Computed values

Crystal  Symmetry  Theory  Remark  Heat of formation [eV atom⁻¹]
CaMn2O8  P-3m1  LDA  doubtful: it includes the strain energy of another functional's geometry  -1.87
Nb2Pd  P4/nmm  optB86b-vdW  doubtful: it includes the strain energy of another functional's geometry  -0.22